Simulation summary

Tl3BaInTe3 in Fmm2
functional: r²SCAN+rVV10
bulk modulus B_0: 22 GPa

EuPtSb in Pnma
functional: DFT-r2SCAN
average volume per atom: 23.4 Å³/atom

GdCuGe in P63/mmc
functional: DFT-r2SCAN
remark: the magnetic order is undecided
site magnetic moment (max.): 7.09 Bohr magnetons
saturation magnetisation μ_0M_s: 0.00 T
abs((N_↑ − N_↓)/(N_↑ + N_↓)) at E_F: 0.0 %
energy of the lowest non-ferromagnetic order relative to the ferromagnetic state: 0.0 meV per magnetic atom

BaGa2SnTe6 in P1
functional: DFT-HSE06
calculated E_g: 1.42 eV

GdMgAg2 in Fm-3m
functional: a learned potential, at 300 K with vibrations, on a structure that the potential relaxed and DFT didn't
V(300 K) from an ML potential including phonons: 21.51 Å³/atom

Na4FeO2F3 in C2/m
functional: r²SCAN+U
average volume per atom: 11.4 Å³/atom

KGaSi2O6 in C2
functional: DFT-r2SCAN
average volume per atom: 15.4 Å³/atom

NaBiF6 in R-3
functional: DFT-HSE06
calculated E_g^dir: 5.39 eV

Li2BaZnSbAs in C2/m
functional: DFT-PBE
calculated E_g: 0.09 eV

Mn2SiO4 in Fd-3m
functional: DFT-r2SCAN
density: 4.62 g/cm3
atomization energy per atom: 5.57 eV per atom
expt.: Mn2SiO4 (Pnma): density 4.129 g/cm³ (300 K)

Be6B2O9 in P21, compare: mixture
functional: RPBE against the same mixture
RPBE energy relative to the mixture of competing phases: 59 meV atom⁻¹

Sr2CrMoO6 in C2/m
functional: r²SCAN+U
calculated E_g^dir: 0.78 eV

(C4H8S2)(Br2) in P-1
functional: r²SCAN+D4
density: 2.21 g/cm3

Ag2YScO4 in C2/m
functional: DFT-PBE
density: 5.55 g/cm3
E_compound − E_competing phases: 19 meV atom⁻¹
atomization energy per atom: 5.49 eV per atom

GdCu2Br5 in I4/m
functional: r²SCAN+rVV10
E_f: -1.17 eV per atom

NiC6Bi2 in R-3m
functional: r²SCAN+rVV10
E_f: 0.07 eV per atom